Calculated properties

| Formula | Space group | Theory | Direct absorption onset at α = 1 μm⁻¹ [eV] | Calculated excess of the optical onset over the energy gap [eV] | Direct absorption onset at α = 10 μm⁻¹ [eV] | 589 nm absorption coefficient due to k-conserving transitions [per μm] | Ideal solar cell efficiency for a 0.5 μm thick absorber with direct absorption only [%] |
|---|---|---|---|---|---|---|---|
| Rb3AuSe2 | R-3c | r²SCAN+rVV10 shifted to the HSE06 gap | 3.61 | 0.63 | 4.00 | 0.00 | 1.2 |
| trigonal VYRbCl6 | P-31c | r²SCAN+U+rVV10 shifted to the HSE06 gap | 4.33 | 0.17 | 6.88 | 0.00 | 0.0 |
| orthorhombic EuN2H14B2 | Pbcn | r²SCAN+rVV10 shifted to the HSE06 gap | 3.80 | 0.36 | 4.05 | 0.00 | 0.6 |
| C24H32Lu2O22 | P-1 | r²SCAN+rVV10 shifted to the HSE06 gap | 4.23 | 0.06 | 4.51 | 0.00 | 0.0 |
| KLiCu2Cl4 | I222 | r²SCAN+rVV10 shifted to the HSE06 gap | 4.65 | 1.10 | 4.93 | 0.00 | 0.0 |
| Rb3Np(PO4)2 | C2/m | r²SCAN shifted to the HSE06 gap | 3.40 | 0.13 | 4.79 | 0.00 | 0.7 |
| monoclinic Sn2O(C4O4)·H2O | C2/m | r²SCAN+rVV10 shifted to the HSE06 gap | 3.25 | 0.12 | 3.79 | 0.00 | 2.4 |
| rhombohedral ScAg3Cl6 | R-3 | r²SCAN shifted to the HSE06 gap | 4.37 | 0.08 | 4.44 | 0.00 | 0.0 |
| Yb3O4Br | Cmcm | r²SCAN shifted to the HSE06 gap | 4.51 | 0.00 | 4.55 | 0.00 | 0.0 |
| monoclinic GaNaCl3 | P2_1/c | r²SCAN+rVV10 shifted to the HSE06 gap | 5.25 | 0.00 | 5.31 | 0.00 | 0.0 |
| orthorhombic AgKRb2Cl4 | Cmcm | r²SCAN+rVV10 shifted to the HSE06 gap | 4.69 | 0.07 | 5.28 | 0.00 | 0.0 |
| rhombohedral ZnTiS3O12 | R3c | r²SCAN shifted to the HSE06 gap | 4.14 | 0.04 | 4.26 | 0.00 | 0.0 |
| monoclinic In2Ba2O5 | C2/m | r²SCAN shifted to the HSE06 gap | 3.36 | 0.19 | 4.26 | 0.00 | 1.8 |
| rhombohedral Mn2LiNaBr6 | R3 | r²SCAN+U+rVV10 shifted to the HSE06 gap | 5.00 | 0.27 | 5.15 | 0.00 | 0.0 |
| trigonal MnBiLiCl6 | P-31c | r²SCAN+U+rVV10 shifted to the HSE06 gap | 4.71 | 0.08 | 4.96 | 0.00 | 0.0 |
| P4S3 | Pnma | r²SCAN+rVV10 shifted to the HSE06 gap | 3.32 | 0.08 | 4.32 | 0.00 | 2.1 |
| Rb4SnGeSe6 | P1 | r²SCAN+rVV10 shifted to the HSE06 gap | 2.89 | 0.13 | 3.29 | 0.00 | 5.8 |
| orthorhombic CeNaP2O7 | Pnma | r²SCAN+U shifted to the HSE06 gap | 6.76 | 2.04 | 8.24 | 0.00 | 0.0 |
| NaYbMnO3 | Cmcm | r²SCAN+U shifted to the HSE06 gap | 2.78 | 0.18 | 2.84 | 0.00 | 6.3 |
| Fr2ThF6 | P-62m | r²SCAN shifted to the HSE06 gap | 8.25 | 0.16 | 8.96 | 0.00 | 0.0 |
| Mg4(CN2)N2 | Pnma | r²SCAN shifted to the HSE06 gap | 3.38 | 0.16 | 4.61 | 0.00 | 1.8 |
| monoclinic C6H8Cl2O4Pb2 | P2_1/c | r²SCAN shifted to the HSE06 gap with spin–orbit coupling | 4.50 | 0.14 | 4.56 | 0.00 | 0.0 |
| Li4PoO5 | P-1 | r²SCAN shifted to the HSE06 gap | 3.26 | 0.26 | 3.54 | 0.00 | 2.3 |
| monoclinic C10H8CdCl2I2N2 | P2_1/c | r²SCAN+rVV10 shifted to the HSE06 gap | 4.09 | 0.53 | 4.91 | 0.00 | 0.1 |
| triclinic C17H12ClNO | P-1 | r²SCAN+rVV10 shifted to the HSE06 gap | 3.38 | 0.06 | 3.48 | 0.00 | 1.8 |
| tetragonal AlSr2BaO4F | I4/mcm | r²SCAN shifted to the HSE06 gap | 6.64 | 0.52 | 7.10 | 0.00 | 0.0 |
| rhombohedral NaCs2SbF6 | R-3m | r²SCAN shifted to the HSE06 gap | 5.37 | 0.04 | 5.41 | 0.00 | 0.0 |
| rhombohedral K2PbSe2O8 | R-3m | r²SCAN shifted to the HSE06 gap with spin–orbit coupling | 5.36 | 0.40 | 5.36 | 0.00 | 0.0 |
| monoclinic C14H12N2O4S | P2_1 | r²SCAN+rVV10 shifted to the HSE06 gap | 3.24 | 0.07 | 4.22 | 0.00 | 2.1 |
| orthorhombic U2CrNaO8 | Cmmm | r²SCAN+U shifted to the HSE06 gap | 3.21 | 0.17 | 3.98 | 0.00 | 2.5 |
| Na8Mn4O11 | P1 | r²SCAN+U shifted to the HSE06 gap | 3.16 | 0.13 | 3.92 | 0.00 | 2.6 |
| triclinic WP4O13 | P-1 | r²SCAN+rVV10 shifted to the HSE06 gap | 3.44 | 0.07 | 3.66 | 0.00 | 1.5 |